According to r2SCAN+rVV10, a 3-atom Pd cluster on Ru(0001), with a full layer of H in fcc hollows (lowest form found, including any reaction with the surface) (remark: it reacts with the surface, and a lower structure may well be missing) has a minimum Pd–Pd distance within the cluster of 2.70 Å, a nearest-neighbor distance to a surface H atom of 1.86 Å, a total Bader charge of the cluster of 0.12 e, a Hirshfeld net spin population N↑ − N↓ of the cluster of 0.0 μ_B and a cluster adhesion energy referenced to the unrelaxed gas-phase cluster in its supported shape (positive means bound) of 8.02 eV.